DFT results

formula; case; theory; remark; result
α-cristobalite SiO2(101) with 4.9 single silanols per nm²; "C atom (in a molecule with no bond to the surface; bonded to H and 2 C; one of 5 alike) of intact adsorbed SiPh(OMe)3, coverage 0.61 per nm²"; PBEsol ΔSCF on r2SCAN+rVV10 geometries; its lab check passed, but had no case like this; core-level C 1s binding energy (from the vacuum level of the adsorbate-free surface, calibrated to one measured line) 291.00 eV
hydroxyl-covered monoclinic HfO2(-111) with OH densities of 2.3 nm⁻² (terminal) and 2.3 nm⁻² (bridging); "C atom (in C8H8O2Ru; bonded to 2 H and 2 C; one of 2 alike) of the adsorbed product of the step Ru(chd)(CO)3 → Ru(chd)(CO)2* + CO (chd = 1,3-cyclohexadiene), 0.76 nm⁻² coverage"; HSE06 ΔSCF on r2SCAN+rVV10 geometries; "its lab check passed, but had no case like this; the product may have lower forms"; core-level C 1s binding energy (from the vacuum level of the adsorbate-free surface, calibrated to one measured line) 289.73 eV
p(2×2) asymmetric-dimer reconstruction of clean Si(100); "C atom (in C3H9OSi; bonded to 3 H and Si; one of 3 alike) of reacted SiMe3(OMe) (split into C3H9OSi (on Si) and CH3 (on Si)), 0.85 nm⁻² coverage"; PBEsol ΔSCF on r2SCAN+rVV10 geometries; "its lab check passed, but had no case like this; other products may be lower"; core-level C 1s binding energy (from the vacuum level of the adsorbate-free surface, calibrated to one measured line) 289.12 eV
bare CoSi2(111), ending in a Si-Co-Si trilayer; "C atom (in C4F5; bonded to 2 F and C, and to Si of the surface; one of 2 alike) of reacted hexafluorobutadiene (split into C4F5 (on Co and Si) and F (on Si)), coverage 0.91 per nm²"; PBEsol ΔSCF on r2SCAN+rVV10 geometries; "its lab check passed, but had no case like this; other products may be lower"; core-level C 1s binding energy (from the Fermi level, calibrated to one measured line) 287.38 eV